Tm4BS3 (Cmmm) by r2SCAN → density 8.24 g/cm³, states at Fermi level 0.22 per eV per atom
Zn3Mn3(AsO4)4 (P21/c) by r²SCAN+U → net moment 0.0 μB per atom
Nb1 Pd1 Ti2 (No. 225) by r2SCAN → bulk modulus 156 GPa
Gd2Si2O7 (Pnma) by r²SCAN with the gap of HSE06, with independent particles → film's extinction coefficient k at 193 nm 0.00, film's refractive index n at 193 nm 1.94